Simulation summary

PBEsol on HSE06 geometries gives a defect pair of a substitutional Zr impurity at the Hf site and a substitutional Ta impurity at the Hf site in monoclinic hafnium(IV) oxide (P2$_{1}$/c) (charge -1, spin 1, about C1 symmetry, nucleus: Hf with 7 O at 2.04 to 2.26 Å, 3.4 Å from the atom with the most spin) a site spin magnetisation (Voronoi-cell integration) of 0.028 electrons.